Simulation summary

Antimony substituting for bismuth (5-fold site) in triclinic Bi2PdRhBa [P-1] (1 in 12) was studied in HSE, where its electronic DOS in a window of about ±0.4 eV centered on the Fermi energy equals 0.471 states/eV per atom.
Arsenic substituting for selenium in orthorhombic Cd6SSe2Te3 [Pmm2] (1 in 4) was studied in GGA-PBEsol (remark: doubtful), where its total spin magnetic moment of the cell equals 0.444 μB and its maximum spin magnetic moment on a single atom equals 0.118 μB.
The (100) surface plane of tetragonal Ga2InAs2Sb [I-4m2] (10.5 Å film) was studied in HSE12 (remark: doubtful: it includes the strain energy of another functional's geometry), where its specific surface energy equals 0.57 J m⁻².
Within HSE, the (101) surface of TaRh [P4/mmm] (4.6 Å film) (remark: doubtful: it includes the strain energy of another functional's geometry) is found to have a specific surface energy of 2.34 J m⁻².
cubic Pb2SiGeO6 [Fm-3m] was studied in CAM-B3LYP, where its calculated band-gap energy equals 4.79 eV.
SrMn2F6 [C2/m] was studied in GGA-PBEsol (remark: not the ground state; without LO-TO splitting), where its highest optical phonon frequency at Γ equals 434 cm⁻¹.
Within r²SCAN, monoclinic GaIn4PSb4 [Cm] is found to have a unit-cell edge length a of 14.88 angstrom, a b of 4.483 angstrom, a c of 10.98 angstrom, a density of 5.463 g/cm^3, a mean nearest-neighbour (NN) spacing of 2.660 angstrom and a β angle of the conventional unit cell of 119.7 deg.
Within HSE, Se substituting for Cl in BaVO3Cl [Pnma] (1 in 8) is found to have a unit-cell edge length a of 10.60 angstrom, a b of 5.259 angstrom, a c of 7.469 angstrom, an average bond length at the dopant site (6 nearest neighbors) of 3.148 angstrom and a ΔV_atom/V_atom of 0.897 %.
Within r²SCAN, a neutral C interstitial in MnPt8 [I4/mmm] (27-atom cell, Mn-rich) (remark: doubtful) is found to have an E_f of 2.16 eV.
A neutral Hf vacancy in a sheet of HfZrS2Te2 (36-atom cell, from the pure elements) was studied in HSE (remark: doubtful: it includes the strain energy of another functional's geometry), where its E_f equals 6.93 eV.
Within GGA-PBEsol, magnesium substituting for strontium in Ruddlesden-Popper TiSr2O4 [I4/mmm] (1 in 10) is found to have a unit-cell edge length a of 3.871 angstrom, a c of 12.37 angstrom, an average bond length at the dopant site (9 nearest neighbors) of 2.594 angstrom and a ΔV_atom/V_atom of -0.944 %.
Within HSE, the (010) surface plane of monoclinic RhAsTe [P21/c] (12.3 Å film) (remark: doubtful: this k-mesh is coarse for a metal) is found to have an ionization potential (IP) of 4.99 eV.
Ge substituting for Sb in Mg2InSbN4 [Pmn21] (1 in 4) was studied in r2SCAN+D3(BJ), where its total spin magnetic moment of the cell equals 0.967 μB and its maximum spin magnetic moment on a single atom equals 0.286 μB.
GaAl3P2As2 [Amm2] was studied in LC-ωPBE, where its calculated band-gap energy equals 6.19 eV.
Within HSE12s, a slab cut parallel to the (10-10) plane of Rh2Mg (about 13 Å thick) is found to have a vacuum work function of 3.91 eV.
A sheet of Ta7Se12 [C2/m] (2 layers) was studied in rVV10, where its electronic DOS in a window of about ±0.2 eV centered on the Fermi energy equals 0.522 states/eV per atom.
hexagonal GaVO3 [P63/mmc] was studied in r²SCAN, where its heat of formation equals -2.29 eV per atom.
Within rev-vdW-DF2, cubic Ni4RhNb [F-43m] is found to have an electronic DOS in a window of about ±0.4 eV centered on the Fermi energy of 1.174 states/eV per atom.
Within GGA-PBEsol, Zn substituting for Ga in Sc4Rh2PtGa [R-3m] (1 in 4) is found to have a ΔE_sub of 0.42 eV.
A neutral selenium-site vacancy (next to 3 Ba and 3 La) in trigonal La2BaSe3 [P-3m1] (24-atom cell, from the pure elements) was studied in WC (remark: doubtful: it includes the strain energy of another functional's geometry), where its E_f equals 5.09 eV.
Within rev-vdW-DF2, a freestanding sheet of rhombohedral YI3 [R-3] (2 layers) is found to have a CBM depth below vacuum of 3.79 eV.
The (110) surface of La2NSeF [C2/m] (3.8 Å film) was studied in HSE (remark: doubtful: the cells may differ in a second way, such as a distortion that only some of them made, so their differences needn't come from the stated change), where its specific surface energy equals 0.81 J m⁻².
Within GGA-PBEsol, rhombohedral NbHf2TiC4 [R3m] is found to have a volume of 11.3 Å3/atom.
Within PET-OMat-S (machine-learned potential), rhombohedral Mn7Nb6 [R-3m] is found to have a volume of 14.3 Å3/atom.